Formula, Symmetry, System, Method, Remark, Cleavage energy Ecl [J m-2]
PtS2, P-3m1, "sheet, 2 layers", PBE+D3(BJ), -, 0.6
H2CrO2, Cmc2_1, "2D sheet, 1L", r2SCAN+rVV10, not the ground state, 0.9
HfZrSe2Te2, P2/m, "sheet, 2 layers", optB88-vdW, -, 0.4
C, R-3m, "2D sheet, 1L", LDA, -, 0.1